scission of PF3* into PF2* and F* on the (011) face of IrSi terminated by Si (axes b < a < c)
functional: harmonic transition-state theory on rev-vdW-DF2
remark: this method missed its lab check on barriers
log10 of the forward rate constant in s⁻¹ at 200 °C: 8.4
log10 of the forward rate constant in s⁻¹ at 300 °C: 9.0
log10 of the forward rate constant in s⁻¹ at 400 °C: 9.5
log10 of the reverse rate constant in s⁻¹ at 300 °C, per site at unit coverages: -1.1
log10 of the reaction probability per incident gas molecule at 300 °C: 0.0